CaF2 [Fm-3m], +1.2% biaxial strain in the (001) plane
functional: GGA-PBEsol
lowest optical phonon at the zone centre (negative if imaginary): 237.9 cm⁻¹
mean electronic relative permittivity: 2.304
observed: unstrained CaF2 (Fm-3m): electronic permittivity = 2.05